Simulation summary

| compound | space group | system | functional | result |
|---|---|---|---|---|
| ZrSiTe | P4/nmm | neutral Te_i, 24-site supercell | PBE | calculated gap between filled and empty levels 0.000 eV |
| Lu2NbVO8 | I-4 | Eu_Lu (site 2 of 2), 1/4 substitution | HSE06 | calculated gap between filled and empty levels 3.505 eV; net spin moment of the cell 6 μB; largest spin moment on one atom 5.895 μB |
| Cu2CdSnTe4 | I-42m | - | PBEsol0 | calculated gap between filled and empty levels 1.258 eV |
| Si5C3 | P-43m | neutral C-on-Si antisite (next to 4 Si), 32-atom cell | r2SCAN | calculated gap between filled and empty levels 0.000 eV |
| ordered Cd0.5Zn0.5O | Cm | - | PBEsol | calculated gap between filled and empty levels 0.000 eV |
| Ga5N2As3 | Cm | neutral Ga vacancy (next to 4 As), 30-atom cell | PBEsol+D3(BJ) | calculated gap between filled and empty levels 0.000 eV |
| ordered Hf0.6Zr0.4Se2 | P-3m1 | neutral v_Hf (site 1 of 2), 45-site supercell | PBE+D3(BJ) | calculated gap between filled and empty levels 0.000 eV |
| ZrBeSi | P63/mmc | neutral v_Si, 24-site supercell | LDA | calculated gap between filled and empty levels 0.000 eV |